When SiH$_4$(ads) → SiH$_3$(ads) + H(ads) on Mo(110) at a N(CH$_3$)$_2$ precoverage of 4.5 nm⁻² (1.12 nm² cell) is calculated with RPBE//rev-vdW-DF2 (remark: the layer rearranges into a higher form than its reference, and a lower one may exist; the clean surface's value is doubtful), the energy of the transition state less that on the clean surface, both relative to the gas is 1.86 eV.